Within r2SCAN molecular dynamics, one impact of a neutral 75 eV Ar atom on Si(100)-(2×1):Br with one Br per dimer Si atom (normal incidence, aimed 0.1 Å from the highest atom (Br), path passing 0.10 Å from Br 2.1 Å above the top and 0.70 Å from Si at the top, slab at 0 K, depth below the host's highest atom (negative above)) (remark: one trajectory, not a mean) is found to have a substrate kinetic energy Ek at 25 fs of 54.38 eV, a substrate kinetic energy Ek at 33.2 fs of 58.16 eV, a substrate kinetic energy Ek at 42.1 fs of 55.08 eV, a substrate kinetic energy Ek at 83.1 fs of 33.79 eV and a substrate kinetic energy Ek at 544.6 fs of 13.05 eV.
A Ga atom (with a share of the trapped electrons; neighbours O at 1.89, 1.90 and 1.90 Å; nearest metal Zn at 2.65 Å; 2.68 Å from the defect) at interstitial H (charge -1; as a hydroxyl; nearest metals In at 2.6 Å, In at 2.6 Å, Ga at 2.7 Å, In at 2.7 Å and Ga at 3.0 Å) in amorphous In-Ga-Zn oxide (In:Ga:Zn = 3:2:1) was studied in LAK ΔSCF on r2SCAN geometries (remark: not checked against measurements; a learned potential made the glass; it may ionize in a larger cell; metals trap two of the electrons, and in HSE06 such forms are almost never as stable as charge +1; without the cell's charged background, about 0.2 eV higher per unit of positive charge), where its gallium 2p core-level binding energy minus its mean value in the film without defects equals -1.41 eV.
layered hexagonal AlN co-doped with 16.7 cat% Zn and 16.7 cat% Hf, held flat (in-plane lattice fixed to that of wurtzite (0001) at +1% biaxial strain, one Al32Zn8Hf8N48 special quasirandom structure) was studied in r2SCAN (remark: not checked against measurements), where its relative energy (wurtzite film = 0) equals 261.7 meV per formula unit.
Within r2SCAN ΔSCF, a Ta atom (bonded to 4 O at 1.88 to 2.01 Å and 1 N at 2.15 Å; 2.3 Å into the amorphous Ta2O5 from the electrode's outer plane) in a stack of Ta2O5 (amorphous) contacted on both sides by TiN(001) (remark: atoms' shifts narrowly missed their lab check; one small model of the interface; a final state screened by an electron from the metal, up to 1 eV under the poorly screened one; the oxide's binding energies are probably too high) is found to have a Ta 4f binding energy relative to gas-phase TaF5 (solid referenced to the Fermi level, gas to the vacuum level) of -10.59 eV.
Within optB88-vdW//rev-vdW-DF2, Al(C2H5)Cl(ads) → Al(C2H5)(ads) + Cl(ads) on Al/Cu-terminated η2-CuAl(001) in the b < c < a axis setting (remark: the same calculation in rev-vdW-DF2 missed its lab check) is found to have a forward activation barrier from the adsorbed reactant of 0.54 eV.
An Ir substitutional on Al (IrAl) in Al3InAs4 (space group P-43m, cubic) (atomically ordered alloy) was studied in DD-RSH-CAM (remark: spin-orbit coupling matters here, and is left out; less sure for a partly filled d or f shell), where its (+1/0) level relative to the valence band maximum equals 0.69 eV, its (+1/0) level's depth below the conduction band minimum equals 1.57 eV, its (0/-1) level relative to the valence band maximum equals 1.45 eV, its (0/-1) level's depth below the conduction band minimum equals 0.81 eV, its (-1/-2) level relative to the valence band maximum equals 1.84 eV and its (-1/-2) level's depth below the conduction band minimum equals 0.42 eV.
Within HSE06, Co on Ge's site in rutile GeO2 (space group P42/mnm) (charge -2, spin 3/2, about D2h symmetry, nucleus: O with 2 Ge at 1.81 Å and 1 Co at 2.01 Å, 2.01 Å from the atom with the most spin, mean of 4 alike) is found to have a Fermi contact hyperfine coupling a_iso of ¹⁷O of -17.8 MHz, a uniaxial hyperfine constant b of the oxygen-17 nucleus (A∥ = a + 2b) of -2.70 MHz, a ¹⁷O quadrupole coupling constant of -7.27 MHz, an asymmetry of the EFG tensor of 0.80, a local spin population from Voronoi analysis of 0.040 electrons and a site-projected net spin of s character (PAW sphere) of 0.006 electrons.
The Ba–F complex (Ba_{Hf}–F_{i}) in m-hafnium oxide (charge 0, spin 1/2, about C1 symmetry, nucleus: Ba with 1 F at 2.40 Å and 7 O at 2.41 to 2.70 Å, part of the defect, 2.43 Å from the atom with the most spin) was studied in HSE06 (remark: a lower, rearranged state exists; the isotropic part lacks core polarization), where its isotropic ¹³⁷Ba hyperfine coupling a equals 93.9 MHz and its anisotropic ¹³⁷Ba hyperfine parameter b (A∥ = a + 2b) equals 52.8 MHz.
V_O + H near the interface of a-SiO2 on a-InGaZnO4 (model 2) (d_int = 6.6 Å (in a-InGaZnO4, from interface #1)) was studied in HISS (remark: one site in one model; the defect moves or rebonds away from this site; a lower structure may be missing; the passivant doesn't stay bonded at the defect; an unsure charge correction; its depth differs with its charge; not checked against measurements), where its detachment energy of hydrogen as a free atom when the Fermi level lies at the valence band edge of amorphous InGaZnO4 equals 5.70 eV, its binding energy of H relative to a free H atom (positive if bound), Fermi level at midgap of amorphous InGaZnO4 equals 3.93 eV and its binding energy of H relative to a free H atom (positive if bound), Fermi level at the CBM of amorphous InGaZnO4 equals 2.15 eV.
Within HSE06-D3(BJ)//r2SCAN+rVV10, the reaction Si3H8(g) → SiH(SiH3)2* + H* (dissociative adsorption) at the two atoms of one dimer (bare Ge and bare Ge) on otherwise Cl-covered Ge(001)-2×1 (2.56 nm² cell) (remark: r2SCAN+rVV10 missed its lab check on barriers) is found to have an activation energy from the adsorbed state of 0.59 eV, an ETS relative to separated reactants of -0.49 eV, a reverse activation energy of 1.57 eV and an Ea,overall (largest energy increase from any state to a later one) of 0.59 eV.
A surface Al atom (bonded to F and 3 N, and to N of the adsorbate; 1.2 Å below the adsorbate-free surface's top heavy atom) beside intact adsorbed Hf(NMe2)4 on AlN(10-10), with one F on each top Al and one H on each top N (coverage 1.08 per nm²) was studied in r2SCAN ΔSCF on r2SCAN+rVV10 geometries (remark: its lab check passed, but had no case like this), where its Al 2p3/2 relative binding energy (substrate line set to zero) equals 0.76 eV, its initial-state term of ΔEB(Al 2p3/2) relative to the substrate line equals 0.68 eV and its final-state term of ΔEB(Al 2p3/2) relative to the substrate peak equals 0.08 eV.
Within PBEsol ΔSCF on r2SCAN geometries, Se on S's site next to Se on S's site in 2H-MoS2 (space group P63/mmc) (2H polytype, at the measured lattice, charge 0, atom: Se with 3 Mo at 2.51 Å and 6 S at 3.19 Å, part of the defect) (remark: such values missed their lab check, which had only other elements) is found to have a Se 3d core-level shift with respect to Se_S in the 0 charge state of -0.02 eV.
Within PBEsol ΔSCF on r2SCAN+rVV10 geometries, a surface O atom (bonded to 3 Mo, and to Hf of the adsorbate; 0.2 Å above the adsorbate-free surface's top heavy atom; one of 2 alike) beside reacted Hf(OtBu)4 (split into C12H27HfO3 (on O) and C4H9O (on Mo)) on Mo(110), with half a layer of O in threefold hollows (2×1) (coverage 0.55 per nm²) (remark: its lab check passed, but had no case like this; other products may be lower) is found to have an O 1s core-level binding energy (CLBE, Fermi-level reference, aligned to one measured peak) of 530.69 eV.
Within vdW-DF2, SiH2I2 on clean Ta(110) (coverage 0.81 per nm², reacted: split into SiH (on Ta), H (on Ta) and 2 × I (on Ta), 1 Si-H and 2 I-Si bonds opened) (remark: the same calculation in r2SCAN+rVV10 missed its lab check) is found to have an energy change on reactive adsorption of the gas-phase molecule (negative if exothermic) of -5.10 eV.
Within harmonic transition-state theory on RPBE//rev-vdW-DF2, the elementary step Mo(PF3)2* → Mo(PF3)* + PF3* over Mo/Si-terminated MoSi2(110) (tetragonal phase) (remark: a ligand is bound by another atom than usual; no saddle was found on the path) is found to have a log10(k1/s⁻¹), forward step, T = 200 °C of 12.4, a log10(k1/s⁻¹), forward step, T = 300 °C of 12.7, a log10(k1/s⁻¹), forward step, T = 400 °C of 12.8 and a log10 of the reverse reaction rate per site in s⁻¹ at unit coverages and 300 °C of 10.7.
Within r2SCAN ΔSCF on r2SCAN+rVV10 geometries, an N atom (in a molecule with no bond to the surface; bonded to 2 C and Ta; one of 5 alike) of intact adsorbed Ta(NMe2)5 on (101) face of alpha-cristobalite SiO2 carrying 4.9 hydroxyls per square nanometre as single silanols (coverage 0.61 × 10¹⁴ cm⁻²) (remark: its lab check passed, but had no case like this; at best metastable, as a reacted form is lower) is found to have a N 1s BE (vs. E_vac of the adsorbate-free surface, one-point calibration to experiment) of 402.88 eV.
The reaction Ca-O + H2 → Ca-H + H-O of one molecule with one Ca-O bond in amorphous CaMgSi2O6 (at one 2.33 Å bond picked as typical, with the attacked Ca bonded to 8 O, and the leaving O to 1 Si, 1 Mg and 2 Ca at angles of 84°, 91° and 140° to the bond) was studied in r2SCAN+rVV10 (remark: this method missed its lab check on reaction energies; a learned potential made the glass; other bonds change too; the search is unsure in glasses with a metal), where its reaction energy relative to the gas-phase molecule and the pristine glass (negative = exothermic) equals 1.94 eV.
a single adatom of Mo on Al(111) with one quarter of its top-layer sites taken by Ru was studied in r2SCAN+rVV10 (remark: the adatom is metastable, as it's lower once it enters or rearranges the surface; the adatom is partly embedded, or the surface buckles under it; functionals disagree on its spin; the added element's arrangement is assumed), where its energy change on swapping places with a surface atom equals -1.357 eV.
Within PBE0-D3(BJ) on r2SCAN+rVV10 geometries, the reaction Si-CH3 + CH3OH → Si-OCH3 + CH4 of one molecule with one Si-CH3 bond in hydrogenated a-SiC containing 42 atom % H (Si40C44H60 supercell) (at one typical 1.88 Å bond of the attacked SiC4 unit, leaving-group C attached to 3 H and 1 Si, its other bonds at 106°, 108° and 120° to this one) (remark: the same calculation in r2SCAN+rVV10 missed its lab check on reaction energies; the glass is a bond-switching model) is found to have a ΔE_rxn (vs. free molecule + empty glass, by-product removed to the gas phase, negative = favourable) of -1.23 eV.
An H atom (neighbours Zn at 1.63 Å (which has 3 O), Zn at 1.70 Å (3 O); nearest O at 2.79 and 2.89 Å) at an O vacancy holding one H (charge 0; as H on metal; the missing O was bonded to 4 Zn; nearest metals Zn at 1.8 Å, Zn at 2.2 Å, Zn at 2.8 Å, Zn at 2.9 Å and In at 3.4 Å) in amorphous In-Ga-Zn oxide (In:Ga:Zn = 1:3:6) was studied in r2SCAN (remark: not checked against measurements; a learned potential made the glass; it may ionize in a larger cell; this form is never the stable one in HSE06), where its ¹H isotropic hyperfine coupling constant equals 16.1 MHz, its principal ¹H hyperfine coupling constant of least magnitude equals 14.3 MHz, its principal value of A(¹H) with the second-largest magnitude equals 14.5 MHz and its A_max(¹H) (hyperfine principal value of largest magnitude) equals 19.5 MHz.
antipolar orthorhombic (Pbca) Hf0.5Zr0.5O2 doped with 3.12 cat.% Ba, charge-compensated by oxygen vacancies on 1.56% of the O sites (on a (001) polar-phase template at +3% epitaxial strain, in its own energetically favored orientation, one Zr16Hf15BaO63 quasirandom configuration) was studied in r2SCAN+rVV10, where its V/N_cation equals 34.60 Å^3 and its σ∥ (mean in-plane stress, tensile positive) equals 9.4 GPa.
Within LAK on r2SCAN geometries, an O atom (bonded to 3 In; 3.74 Å from the defect) at interstitial H (charge +1; as a hydroxyl; nearest metals Zn at 2.5 Å, In at 2.8 Å, In at 2.9 Å, In at 2.9 Å and In at 3.0 Å) in amorphous phase of In-Ga-Zn-O with 10:1:1 cation stoichiometry (remark: such values missed their lab check; a learned potential made the glass) is found to have a ¹⁷O quadrupole coupling C_Q (eQV_zz/h) of 5.33 MHz.
Within HSE06, H interstitial in amorphous In-Sc-O (In:Sc = 5:1) (remark: a learned potential made the glass; not checked against measurements; only 4 of 12 sites gave a value; in r2SCAN it would probably ionise first at most sites) is found to have a standard deviation over sites of the lowest single-hop barrier, charge -1, from H on metal to a hydroxyl of 0.28 eV.
substitutional O at the C site near the interface between SiO2 and the polar faces of 4H-SiC (C-terminated (000-1) 4H-SiC/SiO2 interface 2, site 6.2 Å from it on the 4H-SiC side, bonded to 4 Si) was studied in HSE06 (remark: one site in one model; this method missed its lab check; includes rebonding), where its optical transition level for charge +1 → 0 above EV of 4H-SiC equals 2.94 eV, its relaxation energy after the vertical transition from charge +1 to 0 equals 0.56 eV, its optical transition level for charge 0 → +1 above EV of 4H-SiC equals 0.65 eV, its relaxation energy after the vertical transition from charge 0 to +1 equals 1.73 eV and its total mass-weighted displacement, +1/0 equals 5.9 amu^½ Å.